First-principles data

At the HSE06 level, MgHg3S2Te2 (Amm2) shows an effective mass of electrons of 0.06 mₑ. According to r²SCAN, Au1 K1 Mg1 Se2 (P2/c, No. 13) has an effective mass of electrons of 0.36 mₑ. According to vdW-DF3-opt2, In6Al2P5As3 (Cm) has an effective mass of electrons of 0.05 mₑ. According to LDA, ordered Cd$_{0.5}$Zn$_{0.5}$Al$_{2}$O$_{4}$ (R3m, No. 160) has an effective mass of electrons of 0.33 mₑ. According to LDA, Co1 Cs2 F1 S2 (P$\bar{3}$m1, No. 164) has an effective mass of electrons of 0.88 mₑ. At the HSE06 level, Ca1 F4 Rb2 (I4/mmm, No. 139) shows an effective mass of electrons of 0.53 mₑ. At the r2SCAN+rVV10 level, PbCu2SiSe2Te2 (C2) (remark: doubtful) shows an effective mass of electrons of 0.27 mₑ. At the r²SCAN level, Cu1 Ga2 Li1 S3 Se1 (P1, No. 1) shows an effective mass of electrons of 0.23 mₑ.